When NaAl(CO3)(OH)2 (Imma) is calculated with r2SCAN, the formation energy from the elements is -2.0 eV/atom. In experiments on it, the formation enthalpy is -1964 kJ/mol, or -2.0355 eV/atom (dawsonite, 298.15 K).